Simulation summary

Task: estimate the r²SCAN+D3(BJ) result for TaW3Se8 (Pmm2) ((010) plane strained biaxially by +0.8%).
Answer: DOS near EF (about ±0.4 eV) 0.260 states/eV per atom, strain energy 1.863 meV/atom and mean in-plane stress (negative in compression) 1.808 GPa

Task: estimate the MACE-MPA-0 (machine-learned potential) result for Ta3WTi2C6 (P-3m1) (uniaxial [11-20] strain of +1%).
Answer: atomic volume 10.8 Å3/atom

Task: estimate the mBEEF result for V5Ge (Cmmm).
Answer: DOS near EF (about ±0.2 eV) 0.871 states/eV per atom

Task: estimate the r²SCAN result for Y3TiAl2O9 (P-3m1).
Answer: atomic volume 10.5 Å3/atom

Measurements on unstrained MgSiO3 (enstatite, Pbca) find a band gap of 8.8 eV (300 K, normal-incidence specular reflectance).
Task: estimate the HSE06 result for high-pressure clinoenstatite (MgSiO3) ((100) plane strained biaxially by +2%).
Answer: computed bandgap 6.44 eV

Task: estimate the PBEsol result for HfAg (P4/nmm).
Answer: atomic volume 18.7 Å3/atom

Q: What does r²SCAN give for CdZn2O3 (P3m1)?
A: The enthalpy of formation is -1.45 eV/atom.

Q: What does r²SCAN give for YWO4 (I41/a) (3 GPa)?
A: The DOS near EF (about ±0.4 eV) is 0.507 states/eV per atom.

Q: What does HSE06+D3(BJ) give for C28H22O2S4 (P21/c) (3 GPa)?
A: The computed Eg (direct) is 1.848 eV.

Q: What does mBEEF give for Ti3Mo5 (P4/mmm) ((110) plane strained biaxially by +2.4%)?
A: The DOS near EF (about ±0.2 eV) is 1.054 states/eV per atom.

Q: What does r²SCAN give for Mn2Au4Ag3 (C2/m)?
A: The atomic volume is 16.9 Å3/atom.

Q: What does PBEsol give for Ca2VO4 (I4/mmm)?
A: The DOS near EF (about ±0.2 eV) is 0.309 states/eV per atom, the spin polarization near EF is 81.32 % and the maximum spin magnetic moment on a single atom is 0.567 Bohr magnetons.

Task: estimate the DD-RSH-CAM result for Al4P3As (R3m) (lattice fixed to that of Ga4P3As).
Answer: computed Eg (direct) 3.286 eV

Task: estimate the MS-PBEl result for Nb5Zn (P4/mmm) (lattice fixed to that of Zr5Zn) (remark: doubtful: a control may not isolate what it is meant to, or may not be quite as described).
Answer: DOS near EF (about ±0.2 eV) 1.389 states/eV per atom

Q: What does PBEsol give for BaRuO4 (I41/amd) (lattice fixed to that of CaRuO4)?
A: The optical reflectivity at a wavelength of 589 nm is 18.27 %, the real part of the complex refractive index at 589 nm is 2.446, the extinction coefficient at 589 nm is 0.311, the real part of the complex refractive index at 193 nm is 1.882 and the extinction coefficient at 193 nm is 1.555.

Task: estimate the PBEsol result for Mo4WAl (C2/m) (-2% biaxial strain in the (001) plane).
Answer: DOS near EF (about ±0.2 eV) 0.550 states/eV per atom, strain energy 17.40 meV/atom and mean in-plane stress (negative in compression) -9.429 GPa